{"formula": "Mo(OH)3Cl2···H2O precursor complex on the gas-phase protolysis pathway to Mo(OH)4Cl + HCl", "case": "doublet state", "xc": "ωB97X-D3(BJ)", "Mo–Cl distance (bond broken in the reaction) [Å]": 2.30, "Mo-Cl MBO (bond broken on reaction)": 1.03, "H–O distance (bond broken in the reaction) [Å]": 0.97, "H-O MBO (bond broken on reaction)": 0.96, "Mo–O separation for the bond created by the reaction [Å]": 2.36, "Mayer bond order of the new Mo–O bond made by the reaction": 0.32}